At the r2SCAN meta-GGA level, Sr3HfTiGeO9 (space group P3m1) shows a B_0 of 184 GPa.
At the r2SCAN meta-GGA level, PaBO4 (space group I41/amd) shows a B_0 of 219 GPa.
At the r2SCAN+rVV10 level, WSb11As12Te36 (space group Pm) shows a B_0 of 26 GPa.
At the r2SCAN meta-GGA level, Sr3(BO3)As (space group P63/mmc) shows a B_0 of 60 GPa.